| formula | symmetry | case | functional | remark | result | observed |
|---|---|---|---|---|---|---|
| Mg$_4$P$_2$Se | P4/mmm | - | r²SCAN+rVV10 | - | density of states within about 0.2 eV of the Fermi level 0.404 states/eV per atom | - |
| ordered Ga$_{0.5}$Al$_{0.5}$ | P-3m1 | - | revPBE | - | density of states within about 0.2 eV of the Fermi level 0.398 states/eV per atom | - |
| HfZrNbN$_3$ | I4mm | biaxial ε$_∥$ = -1%, (110) plane | DFT (LDA) | doubtful: the average over energy may be far from the value at the Fermi level itself, and can even change the other way | density of states within about 0.2 eV of the Fermi level 0.326 states/eV per atom | - |
| TiNbRu$_4$Al$_2$ | P4/mmm | - | vdW-DF | - | density of states within about 0.2 eV of the Fermi level 0.655 states/eV per atom | - |
| ordered CoGa$_{0.5}$Al$_{0.5}$ | P4/mmm | - | DFT-r2SCAN | - | density of states within about 0.2 eV of the Fermi level 0.461 states/eV per atom; mean Fermi velocity 2.530 10⁵ m/s | - |
| hcp Sc | P63/mmc | - | DFT-r2SCAN | - | density of states within about 0.2 eV of the Fermi level 1.932 states/eV per atom; mean Fermi velocity 2.332 10⁵ m/s | - |
| GST-124 | R-3m | - | WC | doubtful | density of states within about 0.2 eV of the Fermi level 0.335 states/eV per atom | - |
| Ag$_3$CuNi$_2$Sn$_2$ | Pm | - | vdW-DF-cx | - | density of states within about 0.2 eV of the Fermi level 0.452 states/eV per atom | - |
| Ni$_3$CuAl$_2$ | P-6m2 | - | DFT-PBE | - | density of states within about 0.2 eV of the Fermi level 0.487 states/eV per atom | - |
| Cd$_3$BiNAs$_2$ | P-6m2 | pressurized to 6 GPa | DFT (LDA) | - | density of states within about 0.2 eV of the Fermi level 0.234 states/eV per atom | - |
| TaVCN | Pmm2 | -1.5% uniaxial deformation along [100] | rSCAN | - | density of states within about 0.2 eV of the Fermi level 0.636 states/eV per atom | - |
| HfWTi$_2$Si$_4$ | Pm | under uniaxial strain of +2% in the [010] direction, other dimensions fixed | DFT-PBEsol | - | density of states within about 0.2 eV of the Fermi level 0.635 states/eV per atom; energy relative to the unstrained cell 4.382 meV/atom; uniaxial stress, positive in tension 4.562 GPa | - |
| 1T-titanium(IV) telluride | - | -1.2% uniaxial deformation along [1-100] | PBE+D3(BJ) | - | density of states within about 0.2 eV of the Fermi level 0.477 states/eV per atom; mean Fermi velocity 4.643 10⁵ m/s; energy relative to the unstrained cell 0.958 meV/atom; uniaxial stress, positive in tension -0.947 GPa | - |
| VCo$_2$Si$_6$ | P-3m1 | - | DFT-PBE | - | density of states within about 0.2 eV of the Fermi level 0.380 states/eV per atom | - |
| CdRuPAs | R3m | - | DFT-r2SCAN | - | density of states within about 0.2 eV of the Fermi level 0.683 states/eV per atom; mean Fermi velocity 4.281 10⁵ m/s | - |
| SnSTe | - | two-dimensional crystal, ε$_{biax}$ = +0.5% in plane | DFT-PBE | doubtful | density of states within about 0.2 eV of the Fermi level 0.237 states/eV per atom | - |
| BiTaSe$_4$ | - | two-dimensional crystal | LDA (VWN) | - | density of states within about 0.2 eV of the Fermi level 0.307 states/eV per atom | - |
| NiFe | Pmm2 | - | DFT-PBEsol | - | density of states within about 0.2 eV of the Fermi level 0.867 states/eV per atom; spin polarisation near the Fermi level -54.57 %; largest spin moment on one atom 2.610 μB | Fe0.5Ni0.5 (alloy, Fm-3m): ordered moment = 2.54 μB (single crystal, for Fe, 300 K, disordered, neutron scattering) |
| BiTiO$_3$ | Pm-3m | pressurized to 4 GPa | PBE+U | - | density of states within about 0.2 eV of the Fermi level 0.448 states/eV per atom | - |
| Ba$_2$Ru$_2$N$_3$F$_3$ | Fmm2 | - | DFT-PBE | - | density of states within about 0.2 eV of the Fermi level 0.183 states/eV per atom | - |
| Fe$_2$NCl | P3m1 | - | DFT-PBEsol | - | density of states within about 0.2 eV of the Fermi level 0.694 states/eV per atom; mean Fermi velocity 2.252 10⁵ m/s; spin polarisation near the Fermi level -3.57 %; largest spin moment on one atom 2.742 μB | - |
| BaTaInSi$_2$ | Cmmm | - | DFT-PBE | - | density of states within about 0.2 eV of the Fermi level 0.710 states/eV per atom | - |
| TaWMoP$_3$ | Cm | - | DFT (LDA) | - | density of states within about 0.2 eV of the Fermi level 0.504 states/eV per atom | - |
| BaFe$_2$PbO$_6$ | P4/mmm | (001) in-plane biaxial strain of -2.4%, no out-of-plane cell relaxation | RPBE | - | density of states within about 0.2 eV of the Fermi level 0.267 states/eV per atom; spin polarisation near the Fermi level -7.71 %; largest spin moment on one atom 2.768 μB | - |